Simulation summary

Si: silicon with 3 N added and 1 Si removed, in charge state +1, structure 7404fc
functional: DFT-r2SCAN
energy referenced to the starting point: -1.60 eV